Computed values

* FeNiB₂ (Pmn2₁, No. 31), +1% biaxial strain in the (001) plane: DFT (PBEsol) energy relative to the unstrained cell 2.453 meV/atom, mean in-plane stress, positive in tension 5.001 GPa